Computed values

- V_Si near the interface of Si₀.₅Ge₀.₅ grown pseudomorphically on Si(001), 2.0 Å into Si from interface 1, 4-fold Si-coordinated site: DFT (r2SCAN) (remark: one site in one model; a nearby site is lower; a lower state of another sort isn't counted; the same calculation in HSE06 missed its lab check) 0/-1 trap level above the Si₀.₅Ge₀.₅ valence band edge 0.08 eV, -1/-2 trap level above the Si₀.₅Ge₀.₅ valence band edge 0.13 eV
- interstitial H near the interface of SiO₂ on Si₀.₅Ge₀.₅(001) strained to Si, 0.6 Å deep in the amorphous SiO₂ measured from interface #1, number of Si bonds 1 for charge +1 e and 1 for charge -1 e: DFT (r2SCAN) (remark: one site in one model; one charge is only metastable; includes a wider rearrangement of the stack; its rebonding leaves an atom further out short of a bond; the same calculation in HSE06 missed its lab check) 0/-1 trap level above the Si₀.₅Ge₀.₅ valence band edge 0.53 eV